Calculated properties

compound	space group	case	method	remark	result	observed
AgO4I	I-42m	-	vdW-DF	without LO-TO splitting	highest-frequency Γ mode without LO–TO splitting 647 cm⁻¹	-
VSnSe4	P-3m1	ferromagnetically ordered	PBE+D3(BJ)	-	lattice parameter along the a axis 3.650 Å; lattice parameter c 11.64 Å; density 6.004 g/cc; average nearest-neighbor distance 2.613 Å	-
HfSiO4	I-4m2	-	PBEsol	doubtful	effective mass of electrons 1.66 m_0	-
In2Ga3AlSb6	P3m1	+1% biaxial strain in the (0001) plane	PBEsol	-	volume per atom 31.1 Å3/atom	-
Fe4Pd	I4/mmm	-	revPBE	-	net spin moment 2.26 μB per atom	-
Zr2Rh4AlSb	R-3m	-	rVV10	-	computed energy gap 0.00 eV	-
PbCuH4	P4/mmm	-	PBE	-	DOS within ~0.2 eV of EF 0.218 states/eV per atom	-
WCo3Si8	Cmmm	-	PET-OMat-S (machine-learned potential)	-	volume per atom 13.9 Å3/atom	-
SnSi3O8	Immm	-	rigid-ion Morse (force field)	-	softest optical mode frequency at q = 0 (negative if unstable) -207.3 cm⁻¹	-
Hf3Ti3C4	P3m1	-	revPBE	doubtful: it includes the strain energy of another functional's geometry	E_f -0.71 eV/atom	-
perovskite DyNiO3	Pnma	-	PBE+U	-	E_f -2.52 eV/atom	-
AlB2-type TaB2	P6/mmm	-	optB88-vdW	-	DOS within ~0.2 eV of EF 0.354 states/eV per atom; average band velocity magnitude at EF 8.471 10⁵ m/s	-
HfSnSeS3	-	nanosheet	r2SCAN	-	electron affinity 6.24 eV	-
WC-type VN	P-6m2	+1% uniaxial strain along [1-100]	GFN1-xTB (tight binding)	-	softest optical mode frequency at q = 0 (negative if unstable) 376.0 cm⁻¹	-
LiFeMo2O8	P-1	-	PBE+U	-	net spin moment 0.00 μB per atom	-
HfZrO4	P-4m2	-3% uniaxial strain along [001]	PBEsol	-	ε(0) 42.0	Hf0.5Zr0.5O2 (alloy, mixed orthorhombic/tetragonal): static permittivity = 61 (298 K, 10 nm ALD film, oxygen-deficient (0.1 s ozone dose), 1 kHz, zero bias, small-signal capacitance)